Q: What does r2SCAN+D3(BJ) give for a neutral Li interstitial in Ta2Br5Cl3 (Cm) (30-atom cell)?
A: The net spin magnetization integrated over the cell is 1 μB and the largest local magnetic moment (spin contribution) is 0.155 μB.

Q: What does SCAN give for a neutral vacancy on the gallium sublattice (site 3 of 4) in InGa4P5 (indium gallium phosphide) (No. 8) (supercell size: 30 atoms) (remark: doubtful: the moment doesn't fit the electron count, so bands are partly filled on this k-mesh)?
A: The net spin magnetization integrated over the cell is 1.405 μB and the largest local magnetic moment (spin contribution) is 0.171 μB.

Q: What does PBE+D3(BJ) give for antimony replacing tellurium in Mo2Se3Te (No. 156) (1 in every 4 substituted) (remark: doubtful)?
A: The net spin magnetization integrated over the cell is 0.146 μB and the largest local magnetic moment (spin contribution) is 0.020 μB.

Q: What does LAK give for a neutral vacancy on the hafnium sublattice in tetragonal HfO2 (supercell size: 24 atoms)?
A: The net spin magnetization integrated over the cell is 4 μB and the largest local magnetic moment (spin contribution) is 0.699 μB.